Calculated properties

According to PBEsol, WMo₃CrC₅ [Amm2, #38] has a density of states within about 0.4 eV of the Fermi energy of 0.244 states/eV per atom.

According to PBEsol, RuCo2Ni2Al5 [Amm2] has a magnetization M of 0.02 μB per atom.

At the HISS level, I at the Te position in Pd₅Ag₂Te [I4mm, #107] (1 out of 4) shows a density of states within about 0.4 eV of the Fermi energy of 0.246 states/eV per atom.

According to HSE06, Ni at the Si position in Sc₅SiS₄ [I4/m, #87] (1 out of 4) has a density of states within about 0.4 eV of the Fermi energy of 0.317 states/eV per atom.

According to r2SCAN, a (112̄0)-oriented RuNi surface [P3m1, #156] (d_slab = 7.9 Å) has a density of states within about 0.2 eV of the Fermi energy of 1.580 states/eV per atom.

At the r2SCAN+D3(BJ) level, In substituting for Sn (next to 4 S and 2 Se) in HfSnS2Se2 [C2/m] (1 in 4) (remark: doubtful: the moment doesn't fit the electron count, so bands are partly filled on this k-mesh) shows a net spin magnetization integrated over the cell of 0.805 Bohr magnetons and a highest spin magnetic moment among all atomic sites of 0.190 Bohr magnetons.

According to HSE06, ZrZn₂Al₅ [P1̄, #2] has a theoretical bandgap energy of 0.00 eV.

At the HSE06 level, La at the Pr position in PrO (praseodymium monoxide) [Fm3̄m, #225] (1 out of 16) shows a net spin magnetization integrated over the cell of 32.47 Bohr magnetons and a highest spin magnetic moment among all atomic sites of 2.124 Bohr magnetons.

At the HSE06 level, K₂AgVS₄ [Fddd, #70] shows a ΔHf of -1.06 eV per atom.

At the r2SCAN level, a neutral W-on-Pt antisite in W2CoPt [I4/mmm] (36-atom cell) shows a density of states within about 0.4 eV of the Fermi energy of 0.658 states/eV per atom.

According to HISS, a (010)-oriented Ba₂In₂Bi₂P surface [C2/m, #12] (d_slab = 4.3 Å) has an electron work function of 3.45 eV.

At the PBEsol level, a neutral Zn-on-Sb antisite in Zn3SbI3 [Pm] (28-atom cell) shows a mean outward displacement of first-shell atoms from the defect site of -0.413 Å and a largest host-atom relaxation distance of 2.296 Å.

According to r2SCAN, IrCo₃Ni₂ [P3m1, #156] has a theoretical bandgap energy of 0.00 eV.

At the PBEsol level, Mg₄IrPtIn₂ [P6̄m2, #187] shows a lowest optical-branch frequency at the BZ center (negative for an imaginary mode) of 52.91 1/cm.

According to rVV10, ZnSe [R-3m] has a directional harmonic mean hole mass ⟨1/mh*⟩⁻¹ of 0.320 m0. When ZnSe (phase not stated) is measured, the hole mass is 0.6 m_e (300 K, zincblende and wurtzite not distinguished).

At the r2SCAN level, a neutral missing C atom (site 1 of 2) in Zr₄AlC₃ [P6₃/mmc, #194] (pure-element reservoirs, 48-atom supercell) shows an E_form of 2.02 eV.

At the r2SCAN+SOC level, a (110)-oriented TaPd₂Cu surface [P4/mmm, #123] (d_slab = 8.0 Å) shows an electron work function of 4.52 eV.

At the r2SCAN+D3(BJ) level, a (101̄1) slab of SrTiO₃ (STO) [R3̄, #148] (d_slab = 4.4 Å) shows an electron affinity of 1.02 eV. As measured, SrTiO3 (perovskite, Pm-3m) has an electron affinity of 4.1 eV.

At the PBEsol level, BaH2Ni3V2O10 [R-3m] (remark: not the ground state) shows a highest spin magnetic moment among all atomic sites of 1.509 Bohr magnetons.

At the PBEsol level, a (100)-oriented In₃GaP₄ surface [I4̄2m, #121] (d_slab = 11.5 Å) shows a VBM depth below vacuum of 5.31 eV.

According to LAK, Rh₄LiSn₇ [Imma, #74] (large pair separation) has a density of states within about 0.4 eV of the Fermi energy of 0.376 states/eV per atom.

At the r2SCAN+D3(BJ) level, Ge at the Te position (6-fold site) in Bi2Te3-type diindium tritelluride (1 out of 21) shows a lattice parameter along the a axis of 4.275 Å, a lattice constant c of 28.59 Å, a mean distance between the dopant and its 6 nearest neighbours of 2.983 Å and a per-atom volume change ΔV/V0 of -2.203 %.

At the PBEsol level, a thin (110)-oriented layer of Mg₂Sc₂MnS₆ (film thickness ~10 Å, plane indexed on the ordered lattice, O replacing the outermost S atoms) (remark: doubtful: the result may have an error that comes from the set-up or the analysis) shows a highest spin magnetic moment among all atomic sites of 3.998 Bohr magnetons.

At the HSE06 level, the (101) surface of Mg2La3In [P4/mmm] (14.8 Å film) (remark: doubtful: it includes the strain energy of another functional's geometry) shows a surface energy γ of 0.89 J/m2.

At the PBEsol level, a neutral missing H atom in Mg₂RuH₆ [Fm3̄m, #225] (pure-element reservoirs, 72-atom supercell) shows an E_form of 1.47 eV.

At the r2SCAN+SOC level, a (100)-oriented NbPd surface [C2/m, #12] (d_slab = 13.6 Å) shows an electron work function of 4.32 eV.

According to AM05, a neutral Sb vacancy (site 2 of 2) in In2Al5As5Sb2 [Cm] (42-atom cell, from the pure elements) (remark: doubtful: it includes the strain energy of another functional's geometry) has an E_form of 2.95 eV.

At the HSE06 level, Se at the S position in CaPd₃S₄ [Pm3̄n, #223] (1 out of 16) shows a theoretical energy separation between the highest filled and lowest empty states of 0.083 eV.

At the PBEsol level, a neutral missing O atom in rutile-type zirconium dioxide (O-rich case, periodic cell with 24 atoms) shows an E_form of 6.91 eV.

According to LDA, WCr₄Al [F4̄3m, #216] has a density of states within about 0.4 eV of the Fermi energy of 0.715 states/eV per atom.

According to r2SCAN+SOC, Ge at the Al position (8-fold site) in HfNi₄Al₃ [R3̄m, #166] (1 out of 12) (remark: doubtful: it includes the strain energy of another functional's geometry) has a ΔE_sub of 1.27 eV.

At the HSE06 level, VAl₁₂ [Im3̄, #204] shows a theoretical bandgap energy of 0.00 eV.